| Formula | Symmetry | System | Method | Remark | ⁶¹Ni anisotropic hyperfine interaction constant b (A_∥ = a + 2b) [MHz] |
|---|---|---|---|---|---|
| 4H-SiC | P63mc | interstitial Ni, 4H polytype, charge +1, spin 1/2, about Cs symmetry, nucleus: Ni with 4 C at 1.90 to 2.07 Å and 6 Si at 2.22 to 2.37 Å, part of the defect and with the most spin | PBEsol on HSE06 geometries | transition-metal guests' couplings missed their lab check; the orbital term is left out, and may be large | 28.4 |